DFT results

Crystal, Space group, Method, Bulk modulus [GPa]
ordered In0.25Al0.75As0.25Sb0.75, No. 160, LDA, 57
ordered Sn0.5Si0.5HfO4, No. 71, SevenNet-l3i5 (machine-learned potential), 204
ZnAlInTiO6, R3, MACE-MPA-0 (machine-learned potential), 133
Pb3SiGe4, No. 38, GGA-PBEsol, 47